DFT results

Q: What does HSE06 give for a neutral V_Al center (14-fold site) in CaMn4Al8 in Immm, #71 (26-atom simulation cell)?
A: The density of electronic states g(E) within roughly 0.4 eV on either side of the Fermi level is 0.384 states/eV per atom, the degree of spin polarisation around EF is -35.69 %, the total spin magnetic moment of the cell is 25.02 μB and the maximum site-projected spin moment is 3.499 μB.

Q: What does HSE03 give for an Au_Pd center in Sc4PdNi3 in R-3m, #166 (substituted fraction x = 1/4)?
A: The density of electronic states g(E) within roughly 0.4 eV on either side of the Fermi level is 0.563 states/eV per atom.